HSE gives a Ga vacancy in monoclinic gallium sesquioxide (charge -2, spin 1/2, on the Ga site with 4 O at a mean 1.84 Å, about Cs symmetry, nucleus: O with 4 Ga at 1.87 to 2.10 Å, 2.72 Å from the atom with the most spin, mean of 2 alike) (remark: the state is in doubt) an integrated p spin density inside the atomic PAW sphere of 0.023 electrons.
r2SCAN on r2SCAN+rVV10 geometries predicts that a C atom (in C6H16MoN3; bonded to 3 H and C; one of 3 alike) of the adsorbed product of the step O-Mo(NtBu)2(NMe2)* → O-Mo(NtBu)(NMe2)(NH)* + Me2C=CH2 (earlier: Mo(NtBu)2(NMe2)2 binds at O-H and loses NMe2 as HNMe2) on silanol-terminated SiO2 (α-cristobalite, (101) face) with 4.9 single ≡Si–OH sites per nm² (adsorbed at an areal density of 0.61/nm²) (remark: the product may have lower forms) has a Bader effective charge of carbon in the ground state of -0.01 e, a final-state Bader charge of C, including the core-hole charge of -1.08 e, an extra electrons in the adsorbate's Bader volumes with the core hole relative to the ground state (overestimate of charge transfer) of 0.09 and a highest minus lowest initial-state C 1s core-level shift (CLS) among like atoms of 0.24 eV.
HSE06 on r2SCAN geometries gives an O atom (bonded to 2 In and 1 Zn; 3.97 Å from the defect) at an O vacancy holding two H (charge +2; as one H on metal and a hydroxyl; the missing O was bonded to 2 In and 1 Ga; nearest metals Ga at 1.9 Å, In at 2.1 Å, In at 2.2 Å, Ga at 3.2 Å and Ga at 3.2 Å) in amorphous In-Ga-Zn oxide (In:Ga:Zn = 1:3:2) (remark: such values missed their lab check; a learned potential made the glass) a C_Q (e²qQ/h) of ¹⁷O of 6.25 MHz.
LAK ΔSCF on r2SCAN geometries predicts that an O atom (of a hydroxyl; neighbours Zn at 1.99 Å (which has 5 O), Ga at 2.07 Å (5 O), In at 2.24 Å (6 O); H at 1.025 Å; 1.03 Å from the defect) at interstitial H (charge +1; as a hydroxyl; nearest metals Zn at 2.3 Å, In at 2.6 Å, Ga at 2.7 Å, In at 2.7 Å and In at 2.9 Å) in In-Ga-Zn oxide (amorphous, 4:1:1 metal atomic ratio) (remark: a learned potential made the glass; includes a lasting rearrangement of the glass; without the cell's charged background, about 0.2 eV higher per unit of positive charge) has an O 1s BE shift vs. mean O BE of the defect-free film of 0.99 eV.